We ran r2SCAN on H4La4S2SeTe [C2/m, No. 12] (+2.4% biaxial strain in the (001) plane) (remark: without LO-TO splitting) and found that its top optical phonon is 1060 cm-1.

When ordered ZnGe0.5Si0.5N2 [I-4, No. 82] (-2% biaxial strain in the (001) plane) is calculated with PET-MAD-S 1.6 (machine-learned potential), the energy relative to the unstrained cell is 7.227 meV/atom and the mean in-plane stress, positive in tension is -5.517 GPa.

When MnPt2 [Immm, No. 71] (on the lattice of VPt2) is calculated with PET-OMat-S (machine-learned potential) (remark: without LO-TO splitting), the top optical phonon is 210 cm-1.

We ran HSE06 on CoIrNbRu [Pmmm, No. 47] (+1.6% biaxial strain in the (001) plane) and found that its lowest optical phonon at the zone centre (negative if imaginary) is 141.9 cm⁻¹.

We ran optB88-vdW on Cu2ZnSiSe4 [Pmn21] (remark: doubtful: it includes the strain energy of another functional's geometry) and found that its energy of formation is -0.39 eV/atom.

We ran PBEsol on GeRb2Te4Zn [I-42m, No. 121] and found that its theoretical smallest direct gap is 0.696 eV.

We ran LDA on Ga2HfMgO6 [R3, No. 146] and found that its mean electron mass is 0.37 m_e.

When C4MoSiW2 [P3m1, No. 156] is calculated with r2SCAN, the volume is 12.1 Å³/atom.

We ran r2SCAN on RbBeBr2Cl [Cmc21] and found that its volume is 30.6 Å³/atom.

When Cl2Fr2K2O [I4/mmm, No. 139] is calculated with PBEsol (remark: doubtful), the hole mass (harmonic mean over directions) is 1.617 m_e.

When β-W-type InNb3 is calculated with OFR2, the density of states within about 0.4 eV of the Fermi level is 1.312 states/eV per atom.

We ran r2SCAN on Pd2AuInSn [P3m1] and found that its energy of formation is -0.41 eV/atom.

When WMoRh2 [I4/mmm] is calculated with PBEsol (remark: without LO-TO splitting), the top optical phonon is 244 cm-1.

We ran HSE06 on AgZn5 [P-62m, No. 189] and found that its energy of formation is -0.05 eV/atom.

When Cu2F2SSeSr2 [P4mm, No. 99] is calculated with LDA, the theoretical band gap is 1.24 eV.

When Sc2RuIn [P4/mmm] (at 6 GPa) is calculated with PET-OMAD-S (machine-learned potential), the lowest optical phonon at the zone centre (negative if imaginary) is 125.0 cm⁻¹.